{"compound": "amorphous In-Ga-Zn oxide (In:Ga:Zn = 1:4:1)", "system": "O atom (of a hydroxyl; neighbours Ga at 1.94 Å (which has 5 O), In at 2.09 Å (5 O); H at 0.987 Å; 0.99 Å from the defect) at interstitial H (charge +1; as a hydroxyl; nearest metals Ga at 2.4 Å, Ga at 2.6 Å, In at 2.6 Å, Ga at 2.8 Å and Ga at 2.9 Å)", "method": "LAK with a full core hole on r²SCAN geometries", "remark": "such values missed their lab check; a learned potential made the glass; includes a lasting rearrangement of the glass", "shift in the O K-edge absorption threshold with respect to the same atom without the defect [eV]": 1.56, "O K-edge XAS centroid shift vs. the same atom in the defect-free structure [eV]": 1.44}
{"compound": "non-crystalline In-Ga oxide of metal composition In:Ga = 2:1", "system": "O atom (neighbours Ga at 1.80 Å (which has 4 O), Ga at 1.85 Å (4 O), In at 2.24 Å (6 O); 1.92 Å from the defect) at an O vacancy (charge +2; the missing O was bonded to 3 Ga; nearest metals Ga at 2.2 Å, Ga at 2.5 Å, Ga at 2.6 Å, Ga at 2.8 Å and Ga at 3.1 Å)", "method": "r²SCAN with a full core hole", "remark": "such values missed their lab check; a learned potential made the glass; the structure isn't a minimum in HSE06", "shift in the O K-edge absorption threshold with respect to the same atom without the defect [eV]": 0.80, "O K-edge XAS centroid shift vs. the same atom in the defect-free structure [eV]": 0.27}
{"compound": "non-crystalline Ga-Zn oxide of metal composition Ga:Zn = 1:1", "system": "O atom (neighbours Ga at 1.92 Å (which has 4 O), Ga at 1.94 Å (4 O), Ga at 2.02 Å (4 O), Zn at 2.05 Å (4 O); 3.96 Å from the defect) at an O vacancy (charge +2; the missing O was bonded to 2 Ga and 1 Zn; nearest metals Ga at 2.0 Å, Ga at 2.1 Å, Zn at 2.5 Å, Ga at 3.3 Å and Ga at 3.4 Å)", "method": "LAK with a full core hole on r²SCAN geometries", "remark": "such values missed their lab check; a learned potential made the glass", "shift in the O K-edge absorption threshold with respect to the same atom without the defect [eV]": 0.68, "O K-edge XAS centroid shift vs. the same atom in the defect-free structure [eV]": 0.01}
{"compound": "non-crystalline Ga-Zn oxide of metal composition Ga:Zn = 2:1", "system": "O atom (of a hydroxyl; neighbours Ga at 1.92 Å (which has 4 O), Ga at 1.94 Å (5 O); H at 0.990 Å; 0.99 Å from the defect) at interstitial H (charge +1; as a hydroxyl; nearest metals Ga at 2.4 Å, Ga at 2.4 Å, Ga at 2.6 Å, Ga at 2.9 Å and Ga at 2.9 Å)", "method": "LAK with a full core hole on r²SCAN geometries", "remark": "such values missed their lab check; a learned potential made the glass; includes a lasting rearrangement of the glass", "shift in the O K-edge absorption threshold with respect to the same atom without the defect [eV]": 1.87, "O K-edge XAS centroid shift vs. the same atom in the defect-free structure [eV]": 0.98}